Calculations on KLaS4 (potassium lanthanum sulfide) (P4/nbm) with HSE yield a theoretical band gap of 2.28 eV. Calculations on Y2GeO2 (I4/mmm) with r²SCAN yield a volume of 18.9 Å³ per atom. With r2SCAN+rVV10, we obtain for NiPdGa intermetallic (Pnma) an elongation of the equilibrium shape of 1.03, a flatness of the equilibrium shape of 1.07, a share of the equilibrium shape on its main form of face of 17 %, a mean surface energy of the equilibrium shape of 1.962 J/m², a formation energy of a 5 nm particle of -0.258 eV per atom and a sphericity of the equilibrium shape of 0.96. Calculations on Sn24Ge7VTe32 (R3m) with r2SCAN+rVV10 yield an energy of formation of -0.22 eV per atom. Calculations on Sc3Pd4In intermetallic (Im-3m) with r²SCAN yield a net moment of 0.00 μB per atom. With r²SCAN, we obtain for a (0 0 1) slab of MnAl2 intermetallic (P4/mmm) a surface energy of 1.19 J/m². Calculations on MgTiRh intermetallic (P4/nmm) with r²SCAN yield a theoretical band gap of 0.00 eV. With r²SCAN, we obtain for LiGe2N3 (Cmc21) a density of 4.86 g/cm³, an energy above competing phases of -120 meV/atom and a cohesive energy of 4.40 eV/atom.